DFT results

Q: What does r2SCAN meta-GGA give for a boron interstitial in Fe4Pt (I4/m)?
A: The binding energy of a single interstitial B atom is -1.36 eV, the excess volume of the cell with one added B atom over the pristine cell is 8.6 Å3 and the change in total magnetization of the cell upon insertion of one B atom is -1.52 Bohr magnetons.

Q: What does HSE06 hybrid DFT give for ThB4O8 (C2/c)?
A: The calculated electronic band gap is 6.95 eV.

Q: What does the study of adsorption in HSE06 (starting from r2SCAN's structures) give for the (0001) surface of ilmenite-type ZnSnO3 (R-3)?
A: The OH adsorption energy (HSE06) is 2.43 eV.

Q: What does r2SCAN meta-GGA give for Cs2LiNbO4 (Cmc21)?
A: The G is 9 GPa and the E is 24 GPa.

Task: estimate the r2SCAN meta-GGA result for the (110) surface of Ta4Nb2W3 (I4/mmm).
Answer: E_surf 2.78 J/m²

Task: estimate the r2SCAN meta-GGA result for Cu3VTe2Se2 (Cmm2).
Answer: bulk modulus B 37 GPa

Q: What does HSE06 hybrid DFT give for Sn3WO6 (C2/c)?
A: The formation energy from the elements is -1.42 eV atom⁻¹.

Task: estimate the r2SCAN+rVV10 result for ordered In0.5Ga0.5Bi(101) (P4/nmm).
Answer: E_surf 0.56 J/m²

Q: What does r2SCAN+rVV10 give for ZnGa2GeN4 (Pmn21)?
A: The volume per atom is 11.3 Å^3/atom.

Q: What does r2SCANh give for Cu16Zn8Sn7RuS32 (Cm)?
A: The calculated electronic band gap is 1.25 eV.

Q: What does r2SCAN meta-GGA give for Mn5Ni (Amm2)?
A: The minimum swap energy ΔE_swap over pairs of unlike atoms is 0.16 eV.

Task: estimate the r2SCAN meta-GGA result for Pt2AgIn (P4/mmm).
Answer: volume per atom 16.7 Å^3/atom